Computed values

quartz (SiO₂) (space group P3₂21, #154), substitutional sulfur on the oxygen site next to substitutional tin on the silicon site, lowest-energy configuration for each charge state / r²SCAN (remark: the supercell may bias an open shell's anisotropy; not checked against measurements) / slope of the formation energy with tensile biaxial strain in the (001) plane (charge -1, Fermi level at the valence band top): -201 meV/% / slope of the formation energy with tensile strain under uniaxial stress along [100] (charge -1, Fermi level at the valence band top, minimum over orientations): -116 meV/% / slope of the formation energy with tensile strain under uniaxial stress along [100] (charge -1, Fermi level at the valence band top, maximum over orientations): -34 meV/%
cristobalite-like GeSe₂ (space group I-42d, #122), substitutional calcium on the germanium site, atoms exchanged with reservoirs of the pure elements / HSE (remark: not checked against measurements) / formation energy with Fermi level in mid gap: -1.13 eV / most stable charge with Fermi level in mid gap: 0.00 e / formation energy with Fermi level at valence band top (charge 0): -1.13 eV / formation energy with Fermi level at valence band top (charge -2): 1.40 eV
reaction Ir(MeCp)(cod)* → Ir(cyclo[CCH2CH2CHCHCH2CH2CH])(MeCp)* + H* on Ir(211), cod: 1,5-cyclooctadiene / harmonic transition-state theory on RPBE//rev-vdW-DF2 (remark: an adsorbate's ring lies on the surface, and has nearly left its metal) / log10 of the forward rate constant in s⁻¹ (200 °C): 10.1 / log10 of the forward rate constant in s⁻¹ (300 °C): 10.6 / log10 of the forward rate constant in s⁻¹ (400 °C): 11.0 / log10 of the backward rate constant in s⁻¹ (300 °C, per site at unit coverages): -3.5
rhombohedral TiBaO₃, substitutional iridium on the titanium site / HSE (remark: a charge may not be stable) / highest stable charge: 4 e
Ru(chd) adsorbed on Ru(10-15) precovered with 11.8 O per nm², 1.35 nm² cell, chd: 1,3-cyclohexadiene / RPBE//rev-vdW-DF2 (remark: the same calculation in rev-vdW-DF2 missed its lab check on clean surfaces; the layer rearranges into a higher form than its reference, and a lower one may exist; the search may have missed a lower arrangement of the layer) / formation energy (against Ru(s), CH4(g) and H2(g)): 7.77 eV
antiparallel bilayer of GaSe-type InS on ZrSe2 in AbC CbbC stacking, sites labeled bottom to top, uppercase for anions and lowercase for cations, strained to the same lattice parameter / r2SCAN+rVV10 (remark: not checked against measurements) / energy relative to AbC AccA stacking: 79.38 meV per unit cell / interlayer spacing between the facing atomic planes: 3.714 Å / electrostatic potential step (vacuum above minus below): 86.7 mV
clean Si(100) (p(2×2), buckled dimers), one impact of a neutral 25 eV C atom, perpendicular incidence, nominal impact point 0.1 Å from the topmost Si, incidence axis 0.10 Å from Si in the top layer and 1.82 Å from Si 1.4 Å below that layer, Ts = 0 K / r2SCAN molecular dynamics (remark: one trajectory, not a mean) / kinetic energy of the atoms that stay (at the run's end, after 524 fs): 4.59 eV / gain in potential energy (at the run's end, after 524 fs): 8.30 eV / energy carried off by the damping that stands for the surrounding solid (at the run's end, after 524 fs): 7.90 eV
amorphous Ga-Zn oxide (Ga:Zn = 1:1), Ga atom (bonded to 5 O; to 4 O without the defect; 3.92 Å from the defect) at an O vacancy (charge +2; the missing O was bonded to 2 Ga and 2 Zn; nearest metals Ga at 1.9 Å, Zn at 2.2 Å, Zn at 2.3 Å, Ga at 3.3 Å and Zn at 3.6 Å) / LAK on r2SCAN geometries (remark: such values missed their lab check; a learned potential made the glass; includes a lasting rearrangement of the glass) / quadrupole coupling C_Q of ⁷¹Ga: 18.6 MHz
orthorhombic Sb2Se3 (space group Pnma), Pd on Sb's site, on the 4c site with 5 Se neighbours at a mean 2.84 Å, in the growth that favours it most, with chemical potentials relative to the elements of -0.7 eV for Pd and -0.52 eV for Sb / r2SCAN+rVV10 with HSE06 band edges (remark: not checked against measurements) / formation energy with Fermi level at valence band top (charge +1): 0.70 eV / formation energy with Fermi level at valence band top (charge 0): 1.02 eV / formation energy with Fermi level at valence band top (charge -1): 1.72 eV / formation energy with Fermi level at valence band top (charge -2): 3.04 eV / formation energy with Fermi level at valence band top (charge -3): 3.83 eV / formation energy with Fermi level in mid gap: 1.02 eV
a single Mn adatom at an A step (with a square microfacet) of Rh(111) / transition-state theory on PBEsol (remark: the same calculation in r2SCAN+rVV10 missed its lab check on barriers) / rate per path of hopping on the terrace (25 °C): 9.8e+09 s⁻¹ / rate per path of hopping on the terrace (100 °C): 2.9e+10 s⁻¹ / rate per path of hopping on the terrace (250 °C): 1e+11 s⁻¹
amorphous ternary oxide containing gallium and zinc in a mole ratio of 2 to 1, O atom (neighbours Ga at 1.89 Å (which has 3 O), Ga at 1.89 Å (4 O), Zn at 1.95 Å (4 O); 3.06 Å from the defect) at an O vacancy (charge 0; the missing O was bonded to 3 Ga; nearest metals Ga at 1.3 Å, Ga at 1.8 Å, Ga at 2.9 Å, Zn at 3.4 Å and Ga at 3.5 Å), 1 eV line broadening, absolute energy scale set by the measured peak of ZnO / r2SCAN with a full core hole (remark: such values missed their lab check; a learned potential made the glass; includes a lasting rearrangement of the glass) / onset of the O K-edge absorption (where the cross-section reaches 0.25 Mb): 532.61 eV / centroid of the O K-edge absorption (over 528 to 548 eV): 538.90 eV / peak energy of the O K-edge absorption (1st of 4 peaks): 534.2 eV / peak energy of the O K-edge absorption (2nd of 4 peaks): 539.1 eV / peak energy of the O K-edge absorption (3rd of 4 peaks): 544.0 eV / peak energy of the O K-edge absorption (4th of 4 peaks): 546.4 eV
GaP (space group F-43m), recoiling P atom, bonded to 4 Ga, 144-atom cell at 0 K, kicked along [0.32 -0.48 1], 26° from pointing at a bonded neighbour, on a line that passes 1.0 Å from the Ga atom 2.1 Å ahead / r2SCAN molecular dynamics / farthest excursion of the struck atom (after a recoil of 6.91 eV): 0.92 Å / farthest excursion of the struck atom (after a recoil of 11.9 eV): 1.47 Å / farthest excursion of the struck atom (after a recoil of 14.3 eV): 2.10 Å / farthest excursion of the struck atom (after a recoil of 17.2 eV): 2.61 Å / farthest excursion of the struck atom (after a recoil of 20.6 eV): 2.90 Å / farthest excursion of the struck atom (after a recoil of 24.8 eV): 4.18 Å
bare NiSi(010), in the setting Pnma, whose b is the shortest axis, surface Si atom (bonded to 6 Ni and Si, and to Hf of the adsorbate; 1.4 Å below the adsorbate-free surface's top heavy atom) beside intact adsorbed HfI4, coverage 0.89 per nm² / r2SCAN on r2SCAN+rVV10 geometries (remark: the thin slab distorts; the surface is metastable, as it has a lower form; partly dissociated, with a bond stretched by over 18%; at best metastable, as a reacted form is lower) / Bader charge of Si (ground state): 0.47 e / Bader charge of Si (with the core hole, counting its charge): -0.37 e
bare Pd(111), Mo atom (bonded to 6 C, and to Pd of the surface) of intact adsorbed Mo(CO)6, coverage 0.95 per nm² / r2SCAN on r2SCAN+rVV10 geometries (remark: at best metastable, as a reacted form is lower) / Bader charge of Mo (ground state): 1.36 e / Bader charge of Mo (with the core hole, counting its charge): 1.01 e / adsorbate's gain of Bader electrons with the core hole (which overstates the charge transfer): 0.94
amorphous In-Zn oxide (In:Zn = 1:5), O atom (neighbours Zn at 1.95 Å (which has 4 O), Zn at 1.98 Å (4 O), In at 2.13 Å (5 O), In at 2.28 Å (5 O); 2.48 Å from the defect) at an O vacancy (charge 0; the missing O was bonded to 2 In and 2 Zn; nearest metals Zn at 1.7 Å, In at 1.9 Å, In at 2.3 Å, Zn at 2.3 Å and Zn at 2.9 Å) / LAK ΔSCF on r2SCAN geometries (remark: not checked against measurements; a learned potential made the glass; it may ionize in a larger cell) / core-level O 1s binding-energy shift (relative to its element's mean in the defect-free film): 0.14 eV
Si–N bond cleavage by aqueous H₂F₃⁻ in the silicon nitride cluster model Si(NH₂)F₂-N(SiH₃)₂, associative attack at 1 molar etchant, with 3 more water molecules included explicitly / ωB97M-V/SMD//B3LYP-D4 (remark: this method missed its lab check) / electronic energy of the third intermediate relative to the separated reactants (adduct): -159.3 kJ/mol / electronic energy of the fourth transition state relative to the separated reactants (2 H transfers): -133.5 kJ/mol / electronic energy of the fourth intermediate relative to the separated reactants (adduct): -181.2 kJ/mol / electronic energy of the fifth transition state relative to the separated reactants (Si-N breaks): -143.3 kJ/mol / electronic energy of the product complex relative to the separated reactants: -227.5 kJ/mol
Cu substituting for Ti at the Σ3 (112)[1-10] symmetric tilt grain boundary in rock-salt TiN, one segregated atom for every 0.88 nm² of boundary / r²SCAN (remark: not checked against measurements) / Rice-Wang change in the work of separation per solute atom (negative if embrittling) (solute at its most stable site on either fracture surface): -0.54 eV / change in the work of separation per area (solute at its most stable site on either fracture surface): -0.10 J/m² / free-surface segregation energy from a substitutional site in bulk TiN (negative if bound) (solute at its most stable site on either fracture surface): -1.43 eV
a-In–Ga–Zn–O with cation ratio In:Ga:Zn = 4:1:1, O atom (bonded to 2 In, 1 Ga and 1 Zn at 1.86 to 2.39 Å), quenched, defect-free, sample ID 7 / r²SCAN (remark: such values missed their lab check; a learned potential made the glass) / quadrupole coupling C_Q of ¹⁷O: 3.52 MHz / field-gradient asymmetry η: 0.78
pristine surface of amorphous Al₂O₃, surface O atom (bonded to 2 Al, and to Zr of the adsorbate; 0.2 Å above the adsorbate-free surface's top heavy atom; one of 2 alike) beside intact adsorbed ZrCl4, at a coverage of 0.90/nm² / r2SCAN+rVV10 (remark: one small patch, and a learned potential made the glass; at best metastable, as a reacted form is lower) / shortest bond length O-Al: 1.77 Å / longest bond length O-Al: 1.90 Å / bond length O-Zr (to the adsorbate): 2.16 Å
Pd in place of one W atom in the top plane of the W(110) surface / rev-vdW-DF2 (remark: this method missed its lab check on pure metals) / substitution energy (Pd taken from solid Pd, W returned to solid W): -0.32 eV / segregation energy (from the like site 4.4 Å deep, negative if this site is favored): -1.52 eV
clean InAs(111)B(2×2) slab, reaction H2(g) → H* + H* (dissociative adsorption) at two atoms of one trimer (bare As and bare As), 1.92 nm² surface cell / RPBE//r2SCAN+rVV10 (remark: not checked against measurements) / adsorption energy before reaction (negative if bound): 0.01 eV / reaction energy (from the separated reactants to the product): 0.42 eV
OH/NH-terminated β-Si₃N₄(0001) with 6.0 OH nm⁻² and 6.0 NH nm⁻², surface O atom (bonded to H and Si, and to In of the adsorbate; donating an H bond to N; level with the adsorbate-free surface's top heavy atom) beside intact adsorbed InMe3, at a coverage of 0.67/nm² / HSE06 ΔSCF on r2SCAN+rVV10 geometries (remark: its lab check passed, but had no case like this; the surface is metastable, as it has a lower form) / core-level O 1s binding energy (from the vacuum level of the adsorbate-free surface, calibrated to one measured line): 538.04 eV
single Pd atom adsorbed at the B step edge (triangular microfacet) of Pt(111) / GGA-PBEsol (remark: the same calculation in r2SCAN+rVV10 missed its lab check on barriers) / hopping barrier on the upper terrace: 0.205 eV / hopping barrier along the step's foot: 0.515 eV / barrier for descending the step by a hop, from its upper edge: 0.637 eV / Ehrlich-Schwoebel barrier by a hop (descent saddle less terrace saddle): 0.309 eV / barrier for descending the step by exchange, from its upper edge: 0.882 eV / Ehrlich-Schwoebel barrier by exchange (descent saddle less terrace saddle): 0.554 eV
reaction of Ru(NH₂)₂F₃ with NH₃ to form Ru(NH₂)₃F₂ and HF in the gas phase / transition-state theory with Eckart tunneling on r2SCAN-D4//ωB97X-D3(BJ) (remark: the same calculation in ωB97M-V missed its lab check on rates) / log10 of the rate constant in cm³ molecule⁻¹ s⁻¹ (100 °C, high-pressure limit): -13.5 / log10 of the rate constant in cm³ molecule⁻¹ s⁻¹ (200 °C, high-pressure limit): -13.5 / log10 of the rate constant in cm³ molecule⁻¹ s⁻¹ (300 °C, high-pressure limit): -13.5 / log10 of the rate constant in cm³ molecule⁻¹ s⁻¹ (400 °C, high-pressure limit): -13.4
single Al adatom on 3% biaxially tensile-strained Mo(110) / transition-state theory on RPBE with r2SCAN+rVV10's prefactor (remark: not checked against measurements) / rate per path of hopping in the easiest direction (25 °C): 150000 s⁻¹ / rate per path of hopping in the easiest direction (100 °C): 4.6e+06 s⁻¹ / rate per path of hopping in the easiest direction (250 °C): 2.3e+08 s⁻¹ / rate per path of hopping in the easiest direction (400 °C): 2.1e+09 s⁻¹
loss of one H atom from adsorbed CH₂CNH to the Hf/N-terminated HfN(100) surface, leaving CH₂CN* and H* / r2SCAN+rVV10//rev-vdW-DF2 (remark: the same calculation in rev-vdW-DF2 missed its lab check) / activation barrier from the adsorbed reactant: 1.21 eV / energy of the transition state relative to the gas-phase reactant: -1.82 eV
SnF4(001), reaction Sn* + 4 F* + 4 HNMe2(g) → Sn vacancy + Sn(NMe2)4(g) + 4 HF(g) at a top Sn atom (originally bonded to 6 F), 1.65 nm² cell / r2SCAN+rVV10 (remark: this method missed its lab check on which materials etch) / overall reaction energy per atom removed: 6.94 eV
a-In–Ga–Zn–O with cation ratio In:Ga:Zn = 3:2:1, In atom (bonded to 6 O; 3.65 Å from the defect) (the higher in coupling of 2 such) at interstitial H (charge -1; as H on metal; nearest metals Ga at 1.6 Å, Ga at 2.9 Å, In at 3.0 Å, Zn at 3.5 Å and Ga at 3.5 Å) / LAK on r2SCAN geometries (remark: such values missed their lab check, which had only other elements; a learned potential made the glass; usually not the lowest form at this charge) / quadrupole coupling C_Q of ¹¹⁵In: 206 MHz
amorphous InGaZnO₄ with a surface OH density of 6.9 nm⁻², surface O atom (bonded to H and Ga, and to Hf of the adsorbate; 0.9 Å below the adsorbate-free surface's top heavy atom) beside intact adsorbed Hf(NEtMe)4, at a coverage of 0.43/nm² / PBEsol ΔSCF on r2SCAN+rVV10 geometries (remark: its lab check passed, but had no case like this; one small patch, and a learned potential made the glass; the surface is metastable, as it has a lower form; at best metastable, as a reacted form is lower) / core-level O 1s binding energy (from the vacuum level of the adsorbate-free surface, calibrated to one measured line): 536.17 eV / core-level O 1s binding-energy shift (relative to the substrate's own line): 1.52 eV
4H-SiC (space group P63mc), B on Si's site next to Be on Si's site, in its lowest form at each charge / r²SCAN (remark: not checked against measurements) / relaxation volume (charge -1, Fermi level at the valence band top): -5.9 Å³ / relaxation volume (charge -1, Fermi level at the conduction band bottom): -6.2 Å³ / slope of the formation energy with tensile biaxial strain in the (001) plane (charge -1, Fermi level at the valence band top): 203 meV/% / slope of the formation energy with tensile strain under uniaxial stress along [100] (charge -1, Fermi level at the valence band top, minimum over orientations): 69 meV/% / slope of the formation energy with tensile strain under uniaxial stress along [100] (charge -1, Fermi level at the valence band top, maximum over orientations): 101 meV/%
Al₃Nb (space group I4/mmm, #139), D0₂₂ structure, uniaxial strain (not stress) normal to (001), lateral lattice constrained / r²SCAN / lowest phonon frequency (over a small supercell's wavevectors without the translations, negative if imaginary, at 12% tensile strain): 2.79 THz / lowest phonon frequency (over a small supercell's wavevectors without the translations, negative if imaginary, at 15% tensile strain): 1.62 THz
mixed NH₂/NH₃-terminated AlN(0001), 3:1 NH₂:NH₃ over the top Al atoms, one impact of a neutral 25 eV Ar atom, normal incidence, trajectory passing 0.88 Å from a H atom 0.5 Å above the top and 0.77 Å from a H atom 0.3 Å above the top, slab at 0 K, depth measured down from the host's highest atom, negative above it / r2SCAN molecular dynamics (remark: the total energy wasn't well conserved; one trajectory, not a mean) / kinetic energy of the slab (at 1.2 fs): 0.00 eV / kinetic energy of the slab (at 7.1 fs): 0.00 eV / kinetic energy of the slab (at 13 fs): 0.19 eV / kinetic energy of the slab (at 20.4 fs): 4.60 eV / kinetic energy of the slab (at 35.5 fs): 14.21 eV / kinetic energy of the slab (at 71.1 fs): 7.01 eV